With r2SCAN+U, we obtain for PdCuSr₂O₅ (Cmc2₁) a net magnetic moment μ of 0.00 μB per atom.
With r2SCAN+rVV10, we obtain for Ru(HF2)F3 (C2/c) a net magnetic moment μ of 0.00 μB per atom.
Calculations on NpYb₆O₁₂ (R3̄) with r2SCAN+U yield a net magnetic moment μ of 0.37 μB per atom.
Calculations on Al₅Co₆Ge (Cmmm) with DFT-r2SCAN yield a net magnetic moment μ of 0.00 μB per atom.